Calculated properties

Crystal, Space group, System, Method, Result
CuIn2AsTe2, Cm, carriers: electrons, HSE06, "least vertical distance from the electrons' band to the next, near its edge, in HSE06, up to 5 eV 1.78 eV"
CuGaGeS4, I-4, -, HSE06, "least vertical distance from the electrons' band to the next, near its edge, in HSE06, up to 5 eV 0.90 eV"
Ga4GeSb2Te, "I-42m, No. 121", -, HSE06, "least vertical distance from the electrons' band to the next, near its edge, in HSE06, up to 5 eV 0.44 eV"
In2TeS4, "C2/m, No. 12", carriers: both, HSE06, "least vertical distance from the electrons' band to the next, near its edge, in HSE06, up to 5 eV 1.20 eV; hole mass in HSE06, in the lightest direction 0.83 mₑ; hole mass in HSE06, in the heaviest direction 2.49 mₑ; assured density-of-states mass of the holes in HSE06 2.25 mₑ; complexity factor of the holes in HSE06 2.0; assured complexity factor of the holes in HSE06 2.0"